* Ga2TeSe [P-3m1]: MACE-MPA-0+D3(BJ) (machine-learned potential) cell volume per atom 27 A^3/atom
* K2AuInI6 [P4/mmm]: PET-OMat-S (machine-learned potential) cell volume per atom 42 A^3/atom
* Cs2AgInBr6 [P4/mmm]: PBEsol cell volume per atom 33 A^3/atom
* NdCd [Pm3̄m, No. 221], (110) plane strained biaxially by -1%: SevenNet-l3i5 (machine-learned potential) cell volume per atom 29 A^3/atom